Calculated properties

| compound | symmetry | functional | remark | net magnetic moment μ [μ_B/atom] |
|---|---|---|---|---|
| Li₈Hf₃TiN₈ | P3m1 | r2SCAN | - | 0.00 |
| ordered PdTe₁.₅Se₀.₅ | P-3m1 | r2SCAN | - | 0.00 |
| MgFe₁₇Zn₈ | P4/m | r2SCAN | - | 1.75 |
| TiSi₂O₆ | Ibam | HSE06 | - | 0.00 |
| BaLuHO₂ | P2₁2₁2₁ | r2SCAN | - | 0.00 |
| SrLaMgSbO₆ | Pc | r2SCAN | - | 0.00 |
| RaIrO₃ | Pnma | r2SCAN | the magnetic order is undecided | 0.05 |
| LiMgZn₂AlSe₅ | P3m1 | r2SCAN | - | 0.00 |
| Hf₂Si₂SbAs | Pmma | r2SCAN | - | 0.00 |
| CdBe₃Te₄ | I-42m | r2SCAN+rVV10 | - | 0.00 |
| CaIn₂Se₄ | R-3m | HSE06+D3 | - | 0.00 |
| Cs₂Co₃Ga₁₃ | Pmma | r2SCAN+rVV10 | - | 0.00 |
| SrSnNb₄O₁₂ | P-1 | r2SCAN | - | 0.00 |
| Ba₃Sr₂Sc₄WO₁₃ | P4/mmm | r2SCAN | - | 0.00 |
| RbPt₂Zn₃ | Cmcm | r2SCAN | - | 0.00 |
| Be5Se3F10 | R-3 | HSE06 | - | 0.00 |
| La₄Si₂PO₈Cl | P2₁/m | r2SCAN+rVV10 | - | 0.00 |
| Cu₂BeTiTe₄ | P-42m | HSEsol | - | 0.00 |
| TiMoGa₆ | P4/mmm | r2SCAN | - | 0.00 |
| Ti₃V₃C₅ | Cm | r2SCAN | - | 0.00 |
| Ru₂Ta₃O₁₀ | P2₁/c | r2SCAN | the magnetic order is undecided | 0.07 |
| Sn₃O₄ | Pbcn | r2SCAN+rVV10 | - | 0.00 |
| V₄Os | P4₂/mmc | r2SCAN | - | 0.00 |
| MgMnO₂ | I4₁/amd | r2SCAN+U | - | 0.00 |